First-principles data

## the gas-phase reaction RhCp(cod) + H2 → RhH(cod) + CpH, cod: 1,5-cyclooctadiene
ωB97M(2)//PBE0-D3(BJ) results
remark: not checked against measurements
ΔH_298K for the reaction: 240.4 kJ mol⁻¹

## gas-phase reaction Sn(tBu)(NMe2)3 → SnH(tBu)(NMe2)2 + MeN=CH2
r2SCAN-D4//PBE0-D3(BJ) results
remark: not checked against measurements
ΔH_298K for the reaction: 98.7 kJ mol⁻¹

## HfI3 + SiH3I abstraction channel of the gas-phase HfI4 + SiH3 reaction
CCSD(T)//ωB97X-D3(BJ) results
remark: the same calculation in ωB97M-V missed its lab check on transition metals' reaction enthalpies; strong spin-orbit coupling is left out
298 K reaction enthalpy: 49.4 kJ mol⁻¹

## bimolecular gas-phase exchange TaI5 + SiH2Cl2 → TaClI4 + SiH2ClI
CCSD(T)//ωB97X-D3(BJ) results
remark: not checked against measurements
298 K reaction enthalpy: 6.9 kJ mol⁻¹

## the gas-phase reaction GaMe2(iBu) → GaHMe2 + Me2C=CH2
PBE0-D3(BJ) results
remark: not checked against measurements
ΔH_298K for the reaction: 102.0 kJ mol⁻¹
reaction entropy at a temperature of 298 K and a pressure of 1 bar: 155 J/(mol K)

## the gas-phase reaction LaF3 + NH3 → LaF2(NH2) + HF
ωB97M-V//PBE0-D3(BJ) results
remark: not checked against measurements
ΔH_298K for the reaction: 140.5 kJ mol⁻¹
ΔG (298 K, 1 bar): 139 kJ mol⁻¹
ΔG (500 K, 1 bar): 137 kJ mol⁻¹
ΔG (700 K, 1 bar): 135 kJ mol⁻¹

## gas-phase reaction B(OiPr)3 + NH3 → B(NH2)(OiPr)2 + iPrOH
CCSD(T)//PBE0-D3(BJ) results
remark: not checked against measurements
ΔH_298K for the reaction: 43.9 kJ mol⁻¹

## gas-phase reaction between SiH2Cl2 and atomic H yielding SiH2Cl and HCl by abstraction
PBE0-D3(BJ)//ωB97X-D3(BJ) results
298 K reaction enthalpy: 30.3 kJ mol⁻¹

## gas-phase reaction WOI4 → WI4 + O
CCSD(T)//PBE0-D3(BJ) results
remark: not checked against measurements
ΔH_298K of reaction: 547.4 kJ mol⁻¹

## oxidative insertion of Ru(dmbd)(CO)2 into SiH2Cl2 affording Ru(SiH2Cl)(dmbd)Cl(CO)2 in the gas phase, dmbd: 2,3-dimethylbutadiene
PBE0-D3(BJ)//ωB97X-D3(BJ) results
remark: the same calculation in ωB97M-V missed its lab check on transition metals' reaction enthalpies
298 K reaction enthalpy: -60.9 kJ mol⁻¹

## gas-phase reaction Rh(EtCp)(cod) → Rh(EtCp) + cod, cod: 1,5-cyclooctadiene
PBE0-D3(BJ) results
remark: not checked against measurements
ΔH_298K of reaction: 359.9 kJ mol⁻¹
entropy change on reaction at a temperature of 298 K and a pressure of 1 bar: 235 J/(mol K)

## gas-phase reaction CHF3 → CF3 + H
PBE0-D3(BJ) results
remark: not checked against measurements
ΔH_298K of reaction: 425.0 kJ mol⁻¹
entropy change on reaction at a temperature of 298 K and a pressure of 1 bar: 120 J/(mol K)

## gas-phase addition Mo((CH3)3CN)2(N(CH3)2)2 + NH3 → Mo((CH3)3CNH)((CH3)3CN)(N(CH3)2)2(NH2)
PBE0-D3(BJ)//ωB97X-D3(BJ) results
remark: not checked against measurements
298 K reaction enthalpy: 29.5 kJ mol⁻¹

## the gas-phase abstraction Ru(C2H5)Cp(CO)2 + CH3 → Ru(C2H4)Cp(CO)2 + CH4
ωB97M-V//ωB97X-D3(BJ) results
remark: this method missed its lab check on transition metals' reaction enthalpies
298 K reaction enthalpy: -55.9 kJ mol⁻¹
Gibbs free energy of reaction at 100 °C and 1 bar: -57.2 kJ mol⁻¹
Gibbs free energy of reaction at 200 °C and 1 bar: -57.5 kJ mol⁻¹
Gibbs free energy of reaction at 300 °C and 1 bar: -57.8 kJ mol⁻¹
Gibbs free energy of reaction at 400 °C and 1 bar: -58.0 kJ mol⁻¹

## the gas-phase abstraction WOCl4 + SiH3 → WOCl3 + SiH3Cl
PW6B95-D3(BJ)//ωB97X-D3(BJ) results
remark: the same calculation in ωB97M-V missed its lab check on transition metals' reaction enthalpies; strong spin-orbit coupling is left out
298 K reaction enthalpy: -168.5 kJ mol⁻¹

## gas-phase reaction SbH2(NHtBu) → SbH + tBuNH2
ωB97M-V//PBE0-D3(BJ) results
remark: not checked against measurements
ΔH_298K for the reaction: 69.4 kJ mol⁻¹
ΔG (298 K, 1 bar): 26 kJ mol⁻¹
ΔG (500 K, 1 bar): -3 kJ mol⁻¹
ΔG (700 K, 1 bar): -33 kJ mol⁻¹

## gas-phase reaction CuCp + H2O → Cu(OH) + CpH
ωB97M-V//PBE0-D3(BJ) results
remark: not checked against measurements
ΔH_298K for the reaction: 71.9 kJ mol⁻¹
ΔG (298 K, 1 bar): 64 kJ mol⁻¹
ΔG (500 K, 1 bar): 59 kJ mol⁻¹
ΔG (700 K, 1 bar): 55 kJ mol⁻¹

## gas-phase reaction Si(CH3)3(OCH3) + cyclo[OSiH2OSiH2OSiH2] → Si(CH3)3(OSiH2OSiH2OSiH2OCH3), second reactant: a molecular model of a siloxane ring of three Si; surface modeled: silica
PW6B95-D3(BJ)//ωB97X-D3(BJ) results
remark: not checked against measurements
298 K reaction enthalpy: -44.5 kJ mol⁻¹

## gas-phase reaction SnH3(OiPr) → SnH3(OH) + propene
r2SCAN-D4//PBE0-D3(BJ) results
remark: not checked against measurements
ΔH_298K for the reaction: 63.3 kJ mol⁻¹

## gas-phase silyl group transfer between CrO2Cl2 and SiH4 producing CrO2(SiH3)Cl and HCl
ωB97M-V//ωB97X-D3(BJ) results
remark: not checked against measurements; a species has a lower, rearranged form
298 K reaction enthalpy: 21.2 kJ mol⁻¹
Gibbs free energy of reaction at 100 °C and 1 bar: 13.3 kJ mol⁻¹
Gibbs free energy of reaction at 200 °C and 1 bar: 11.3 kJ mol⁻¹
Gibbs free energy of reaction at 300 °C and 1 bar: 9.2 kJ mol⁻¹
Gibbs free energy of reaction at 400 °C and 1 bar: 7.0 kJ mol⁻¹

## gas-phase reaction TaBr5 → TaBr4 + Br
CCSD(T)//PBE0-D3(BJ) results
remark: not checked against measurements
ΔH_298K of reaction: 271.6 kJ mol⁻¹

## gas-phase abstraction Cu(iPr-amd) + OH → Cu(CH3CH(CH3)NC(CH3)NC(CH3)CH3) + H2O, iPr-amd: N,N'-diisopropylacetamidinate
PW6B95-D3(BJ)//ωB97X-D3(BJ) results
remark: the same calculation in ωB97M-V missed its lab check on transition metals' reaction enthalpies
298 K reaction enthalpy: -160.6 kJ mol⁻¹

## the gas-phase abstraction TiCl4 + CH3 → TiCl3 + CH3Cl
PW6B95-D3(BJ)//ωB97X-D3(BJ) results
remark: the same calculation in ωB97M-V missed its lab check on transition metals' reaction enthalpies
298 K reaction enthalpy: 6.3 kJ mol⁻¹

## gas-phase reaction SiI3OC(CH3)(CHC(CH3)(O)) → SiI2OC(CH3)(CHC(CH3)(O)) + I
optB88-vdW//PBE0-D3(BJ) results
ΔH_298K of reaction: 141.3 kJ mol⁻¹

## the gas-phase reaction AlH2(acac) → AlH(acac) + H, acac: acetylacetonate
ωB97M(2)//PBE0-D3(BJ) results
remark: not checked against measurements
ΔH_298K of reaction: 348.0 kJ mol⁻¹

## gas-phase reaction between IrH(CO)4 and atomic H yielding Ir(CO)4 and H2 by abstraction
CCSD(T)//ωB97X-D3(BJ) results
remark: the same calculation in ωB97M-V missed its lab check on transition metals' reaction enthalpies; strong spin-orbit coupling is left out
298 K reaction enthalpy: -123.1 kJ mol⁻¹

## the gas-phase reaction Si(CH3)3(N(CH3)2) + C6H5OH → Si(CH3)3(OC6H5) + HN(CH3)2, second reactant: a molecular model of a phenolic hydroxyl; surface modeled: an oxidised carbon mask, or a resist
r2SCAN-D4//ωB97X-D3(BJ) results
remark: not checked against measurements
298 K reaction enthalpy: -50.0 kJ mol⁻¹

## the gas-phase reaction PH2(NEt2) → PH2(NHEt) + C2H4
CCSD(T)//PBE0-D3(BJ) results
remark: not checked against measurements
ΔH_298K for the reaction: 70.4 kJ mol⁻¹

## the gas-phase addition MoO2Br2 + SiH2Cl2 → MoO(SiH2ClO)Br2Cl
CCSD(T)//ωB97X-D3(BJ) results
remark: not checked against measurements
298 K reaction enthalpy: -6.0 kJ mol⁻¹

## gas-phase reaction Mg(iPr-amd)2 + NH3 → Mg(NH2)(iPr-amd) + HiPr-amd, iPr-amd: N,N'-diisopropylacetamidinato
ωB97M-V//PBE0-D3(BJ) results
remark: not checked against measurements
ΔH_298K for the reaction: 116.1 kJ mol⁻¹
ΔG (298 K, 1 bar): 97 kJ mol⁻¹
ΔG (500 K, 1 bar): 81 kJ mol⁻¹
ΔG (700 K, 1 bar): 65 kJ mol⁻¹

## gas-phase reaction TiCp2Cl2 + HF → TiCpFCl2 + CpH
r2SCAN-D4//PBE0-D3(BJ) results
remark: not checked against measurements
ΔH_298K for the reaction: -62.4 kJ mol⁻¹

## gas-phase reaction Sn(NEtMe)4 + H2O → Sn(NEtMe)3(OH) + HNEtMe
ωB97M-V//PBE0-D3(BJ) results
remark: not checked against measurements
ΔH_298K for the reaction: -30.2 kJ mol⁻¹
ΔG (298 K, 1 bar): -42 kJ mol⁻¹
ΔG (500 K, 1 bar): -52 kJ mol⁻¹
ΔG (700 K, 1 bar): -61 kJ mol⁻¹